Calculated properties

Crystal  Case  Functional  Remark  ²H quadrupolar coupling constant (C_Q) [MHz]  Quadrupolar asymmetry
amorphous In-Ga oxide (In:Ga = 2:1)  H atom (neighbours In at 1.79 Å (which has 4 O), In at 2.27 Å (6 O); nearest O at 2.51 and 2.53 Å) at interstitial H (charge -1; as H on metal; nearest metals In at 1.8 Å, In at 2.3 Å, Ga at 2.5 Å, In at 3.2 Å and Ga at 3.5 Å)  r²SCAN  such values missed their lab check, which had only other elements; a learned potential made the glass; usually not the lowest form at this charge  0.046  0.33